Simulation summary

We ran GGA-PBEsol on RuFeP2 (P21/m) (+1% biaxial strain in the (001) plane) and found that its maximum first-shell Ru–neighbour separation r_max is 2.484 Å and its strain perpendicular to the (001) plane is -0.815 %.
We ran HSE06+D3 on VNbO₅ (P4/nmm, #129) and found that its mass per unit volume is 3.892 g/cm³, its mean nearest-neighbour (NN) spacing is 1.762 Å, its a-axis length is 6.717 Å, its c-axis lattice parameter is 4.234 Å and its mean Nb-site bond distance (CN = 4) is 1.836 Å.